KGeH3 (R3m, No. 160) was studied in GGA-PBEsol, where its density equals 2.408 g cm⁻³, its mean nearest-neighbour distance equals 1.902 Å, its a-axis length equals 6.278 Å, its unit-cell edge length c equals 6.953 Å and its average K-site bond length (12 nearest neighbors) equals 3.098 Å. SrCuGe3 (I4mm, No. 107) was studied in r²SCAN, where its density equals 6.145 g cm⁻³, its mean nearest-neighbour distance equals 2.637 Å, its a-axis length equals 4.459 Å, its unit-cell edge length c equals 10.03 Å and its average Cu-site bond length (5 nearest neighbors) equals 2.478 Å. LiYS2 (I41/amd) was studied in r²SCAN, where its density equals 3.222 g cm⁻³, its mean nearest-neighbour distance equals 2.716 Å, its a-axis length equals 5.430 Å, its unit-cell edge length c equals 11.18 Å and its avg. distance from Y to its 6 NNs equals 2.719 Å. Within GGA-PBEsol, TiAu2Cd (Fm-3m) is found to have a density of 13.32 g cm⁻³, a mean nearest-neighbour distance of 2.820 Å, an a-axis length of 6.513 Å and an average Ti-site bond length (8 nearest neighbors) of 2.820 Å.